r²SCAN+rVV10 gives the reaction Cd* + 2 F* + 2 CH4(g) → Cd vacancy + Cd(CH3)2(g) + 2 HF(g) at a top Cd atom (originally bonded to 7 F) on CdF2 surface with (111) orientation (1.50 nm² cell) (remark: this method missed its lab check on which materials etch) a ΔE_overall per atom removed of 6.28 eV. r²SCAN ΔSCF predicts that a Ga atom (neighbours O at 1.81, 1.83 and 1.94 Å; H at 1.58 Å; nearest metal Zn at 3.06 Å; 1.58 Å from the defect) at an O vacancy holding one H (charge -1; as H on metal; the missing O was bonded to 1 In, 1 Ga and 1 Zn; nearest metals Zn at 1.6 Å, Ga at 2.0 Å, In at 2.5 Å, Ga at 3.2 Å and Zn at 3.7 Å) in amorphous InGaZnO4 with a low mass density of 4.75 g cm⁻³ (remark: not checked against measurements; a learned potential made the glass; metals trap two of the electrons, and in HSE06 such forms are almost never as stable as charge +1; without the cell's charged background, about 0.2 eV higher per unit of positive charge) has a Ga 2p core-level binding energy shift relative to the Ga average in the defect-free film of -0.02 eV. r²SCAN on HSE06 geometries gives a vacancy of Si in zinc-blende SiGe (space group F-43m) (an ordered alloy, charge -2, spin 1, about C3v symmetry) (remark: the ground state is unsure) a total spin population on the Ge atoms of 1.27 electrons and a total spin population on the Si atoms of 0.73 electrons. r²SCAN+rVV10 gives a shorted TiC/KNbO3/TiC ferroelectric capacitor (tetragonal P4mm film, all layers (001)-oriented) (16 cation planes thick, ending in NbO2 below and KO above, rock-salt TiC strained to fit the film, abrupt single-domain model, polarized toward the top interface, planes counted from the interface that the polarization points away from) (remark: not checked against measurements; the electrode is strained by up to 8.1%) a PDOS of cation plane 1 at the Fermi level of 0.065 per eV per cation, a PDOS of cation plane 2 at the Fermi level of 0.00070 per eV per cation, a PDOS of cation plane 3 at the Fermi level of 0.0090 per eV per cation, a PDOS of cation plane 4 at the Fermi level of 0.00012 per eV per cation, a PDOS of cation plane 5 at the Fermi level of 0.0072 per eV per cation and a PDOS of cation plane 6 at the Fermi level of 0.00025 per eV per cation. RPBE on r²SCAN geometries predicts that a single interstitial Mo atom in a-Ta50N32O18 (relaxed from the largest voids, mean over sites) (remark: the same calculation in r2SCAN missed its lab check; a learned potential made the glass; some hops end in hardly any well; a lower path may be missing; the glass settled further at some sites; single hops understate the barrier to diffusion) has an activation energy of the lowest-barrier elementary jump of 1.53 eV and a saddle-point energy of the lowest-barrier hop relative to bulk Mo of 2.88 eV. a collision-limit estimate on ωB97M-V//PBE0-D3(BJ) predicts that the gas-phase reaction Sn(NMe2)2(OiPr)2 → Sn(NMe2)2(OiPr) + OiPr (remark: not checked against measurements) has an upper-limit estimate of log10(k∞ / s⁻¹) at T = 200 °C of -15.0, an upper-limit estimate of log10(k∞ / s⁻¹) at T = 300 °C of -8.7 and an upper-limit estimate of log10(k∞ / s⁻¹) at T = 400 °C of -4.3. LAK gives H on O's site in a stack of amorphous SiO2 between TaN(001) electrodes with 4.0 more O per nm² (2.6 Å from the electrode's outer plane at interface 1, at a site bonded to 1 Si + 1 Ta, 8.0×10¹³ per cm²) (remark: one site in one model) a change in the electrode's Bader electron count caused by the defect of 0.59 and a Bader partial charge of H of -0.74 e. PBE0-D3(BJ) gives gaseous GeCl3(OEt) a μ of 1.93 D, an ε_HOMO of -8.81 eV, a calculated HOMO/LUMO gap, ΔEH-L of 6.96 eV, a zero point energy of 197.0 kJ/mol, an entropy at 298 K and standard pressure of 424 J/(mol K) and a calculated harmonic wavenumber of the strongest IR absorption band of 1090 1/cm.